Computed values

compound & space group & system & method & mean outward shift of the defect site's first shell of neighbours [Å] & largest shift of a host atom [Å] \\
\hline
ordered WS1.5Se0.5 & P3m1, #156 & W(Se)^{0} defect, 24-site supercell & rev-vdW-DF2 & -0.061 & 0.066 \\
NbTaCN & R3m, #160 & V(N)^{0} defect, 28-site supercell & r²SCAN & -0.051 & 0.084 \\
Sb4Se3Te3 & P1 & neutral Te-on-Sb antisite (site 2 of 4), 30-atom cell & PBE+D3(BJ) & 0.035 & 0.181 \\
tetragonal MgF2 & - & V(Mg)^{0} defect, 24-atom simulation cell, -2.4% equibiaxial strain parallel to (001) & GGA-PBEsol & 0.139 & 0.188 \\
BAlAsSb & Pmm2 & neutral B vacancy, 32-atom cell & GGA-PBEsol & -0.067 & 0.349 \\
Ge6Si & C2/m & neutral Ge vacancy (site 6 of 6), 56-atom cell & GGA-PBE & -0.291 & 0.325 \\
CdSnTe2 & R-3m, #166 & V(Te)^{0} defect, 28-site supercell & GGA-PBEsol & -0.098 & 0.347 \\
L12 Pd3Sn & Pm-3m & neutral Sn vacancy, 32-atom cell & GGA-PBE & -0.012 & 0.012 \\
ordered WS0.5Se1.5 & P3m1, #156 & Se(W)^{0} defect (next to 6 Se), 24-site supercell & PBE+D3(BJ) & 0.084 & 0.164 \\
Hf2GeSiO8 & I-4 & neutral Ge-on-Hf antisite (site 1 of 2), 24-atom cell & GGA-PBEsol & -0.035 & 0.228 \\
ordered Hf0.6Zr0.4N & R-3m, #166 & V(N)^{0} defect (next to 6 Zr), 30-site supercell & GGA-PBE & 0.058 & 0.063 \\
GeFe2O4 & Fd-3m & neutral Ge vacancy, 28-atom cell & GGA-PBEsol & 0.256 & 0.257 \\